Q: What does HISS give for nitrogen substituting for oxygen near the interface of amorphous Al2O3 on amorphous InGa3Zn2O8 (1.1 Å from interface 1 in a-InGa3Zn2O8, coordinated by 2 Ga and 1 In) (remark: one site in one model; includes a wider rearrangement of the stack; not converged with the cell's size; an unsure charge correction; its depth differs with its charge; the same calculation in HSE06 missed its lab check)?
A: The effective correlation energy U_eff at charge state +4 is 0.27 eV and the effective correlation energy U_eff at charge state +3 is 0.58 eV.

Task: estimate the HISS result for a near-interface V_Ge at SiO2/relaxed Si0.25Ge0.75(001) (9.0 Å into Si0.25Ge0.75 from interface no. 2, site having 3 Ge and 1 Si atoms as bonding partners) (remark: one site in one model; a nearby site is lower; a lower state of another sort isn't counted; not converged with the cell's size; the same calculation in HSE06 missed its lab check).
Answer: effective correlation energy U_eff at charge state 0 0.24 eV, effective correlation energy U_eff at charge state -1 0.42 eV and effective correlation energy U_eff at charge state -2 0.32 eV

Q: What does HISS give for interstitial C near the interface of nitrided SiO2 on the polar faces of 4H-SiC (5.5 Å into the amorphous SiO2 from interface 1, the Si face, (0001), of 4H-SiC against nitrided SiO2, bonded to 1 O + 1 Si at charge +2, bonded to 1 O + 2 Si at charge -1) (remark: one site in one model; includes a wider rearrangement of the stack; the defect moves or rebonds away from this site; the same calculation in HSE06 missed its lab check)?
A: The effective correlation energy U_eff at charge state 0 is 2.95 eV.

Q: What does HISS give for N on O's site near the interface of Al2O3 on Al0.25Ga0.75N(0001) (1.1 Å into the amorphous Al2O3 from interface 2, the N face, (000-1), of Al0.25Ga0.75N against Al2O3, at a site bonded to 3 Al) (remark: one site in one model; the same calculation in HSE06 missed its lab check)?
A: The effective correlation energy U_eff at charge state 0 is 1.39 eV.

Task: estimate the r²SCAN result for an In vacancy close to the interface between Al2O3 and the cation-terminated (001) surface of In0.5Ga0.5As (cation-terminated In0.5Ga0.5As(001)/Al2O3, lower face, interface 2, 0.3 Å inside the In0.5Ga0.5As, 2 As + 3 O site coordination) (remark: one site in one model; includes a wider rearrangement of the stack; not converged with the cell's size; the same calculation in HSE06 missed its lab check).
Answer: effective correlation energy U_eff at charge state -2 -0.48 eV

Q: What does TASK give for interstitial hydrogen near the interface between Si4O5N2 and Si(001) (bonded to 1 N (charge +1) or 1 Si (charge -1), 1.3 Å into Si from interface 1) (remark: one site in one model; its rebonding leaves an atom further out short of a bond; its depth differs with its charge; the same calculation in HSE06 missed its lab check)?
A: The effective correlation energy U_eff at charge state 0 is -0.79 eV.

Task: estimate the HISS result for Pt on Si's site near the interface of pseudomorphic Si0.75Ge0.25 on Si(001) (1.9 Å deep on the Si side of interface 1, 4 Si bonds at the site) (remark: one site in one model).
Answer: effective correlation energy U_eff at charge state +1 0.31 eV, effective correlation energy U_eff at charge state 0 0.64 eV and effective correlation energy U_eff at charge state -1 0.44 eV

Task: estimate the HSE06 result for Ga on As's site near the interface of Al2O3 on As-terminated GaAs(001) (3.4 Å into the GaAs from interface 2, the lower As-terminated (001) face of GaAs against Al2O3, at a site bonded to 4 Ga) (remark: one site in one model; not converged with the cell's size; this method missed its lab check).
Answer: effective correlation energy U_eff at charge state -1 0.31 eV

Q: What does HISS give for an N vacancy near the interface of Al0.5Ga0.5N strained in-plane to the GaN(0001) lattice (6.1 Å into the GaN from interface 2 (N-face (000-1) GaN against Al0.5Ga0.5N), site bonded to 4 Ga) (remark: one site in one model; the same calculation in HSE06 missed its lab check)?
A: The effective correlation energy U_eff at charge state +2 is -0.07 eV, the effective correlation energy U_eff at charge state +1 is 2.75 eV and the effective correlation energy U_eff at charge state 0 is 0.05 eV.

Task: estimate the TASK result for a silicon vacancy (V_Si) in the vicinity of the Si(001)-Al2O3 interface (at a depth of 8.6 Å in the Si from interface 1, between its upper (001) surface and Al2O3, site bound to 4 Si) (remark: one site in one model; a nearby site is lower; a lower state of another sort isn't counted; the defect moves or rebonds away from this site; the same calculation in HSE06 missed its lab check).
Answer: effective correlation energy U_eff at charge state 0 0.63 eV and effective correlation energy U_eff at charge state -1 0.40 eV

Task: estimate the HISS result for oxygen at an interstitial site near the junction of monoclinic-phase HfO2(001) and amorphous SiO2 (0.3 Å into the monoclinic HfO2 from interface 2, bonded to 2 O at charge +2, bonded to 2 Hf + 1 Si at charge -2) (remark: one site in one model; the defect moves or rebonds away from this site; its depth differs with its charge; the same calculation in HSE06 missed its lab check).
Answer: effective correlation energy U_eff at charge state +1 1.35 eV and effective correlation energy U_eff at charge state 0 0.92 eV

Task: estimate the TASK result for interstitial O near the interface of HfSiO4 on Si(001) (0.5 Å into the Si from interface 2, the lower (001) face of Si against HfSiO4, bonded to 3 Si at charge +2, bonded to 2 Si at charge -2) (remark: one site in one model; not converged with the cell's size; its depth differs with its charge; the same calculation in HSE06 missed its lab check).
Answer: effective correlation energy U_eff at charge state +1 -3.19 eV